First-principles data

CrMoNb2N4 [No. 12], neutral interstitial N (N_i), supercell of 32 atoms / DFT-HSE06 / N(E) within ~0.4 eV of EF: 0.094 states/eV per atom / spin polarization P close to the Fermi level: -4.47 % / cell spin magnetic moment: 0.160 Bohr magnetons / largest local magnetic moment (spin contribution): 2.481 Bohr magnetons
Y3ScIr4 [P4/mmm], (110) surface, 11.6 Å film / DFT (LDA) (remark: doubtful: it includes the strain energy of another functional's geometry) / E_surf: 2.04 J m⁻²
AlCaSi [No. 109] / HSE12 / N(E) within ~0.4 eV of EF: 0.259 states/eV per atom
AgAlSe2 (silver aluminium selenide) [No. 84], (101) surface plane, 17.2 Å thick / HSEsol (remark: doubtful: it includes the strain energy of another functional's geometry) / E_surf: 0.35 J m⁻²
tetragonal PTO [No. 99], Se substituting for Ti (SeTi), substituted fraction x = 1/8 / DFT-HSE06 (remark: doubtful: it includes the strain energy of another functional's geometry) / substitution energy E_sub: 8.39 eV
CoIrLa6 [No. 148], (10-10) surface plane, 5.9 Å thick / DFT-r2SCAN / E_surf: 0.49 J m⁻²
ZnRu7Si8 [I4/mmm], close pair / DFT-HSE06 / N(E) within ~0.4 eV of EF: 0.188 states/eV per atom
PtCo2Fe3 [No. 164] / DFT-PBEsol / N(E) within ~0.2 eV of EF: 1.054 states/eV per atom / spin polarization P close to the Fermi level: -72.88 % / elastic constant C11: 351.9 GPa / elastic constant C12: 160.2 GPa / elastic constant C13: 132.8 GPa / elastic constant C33: 385.6 GPa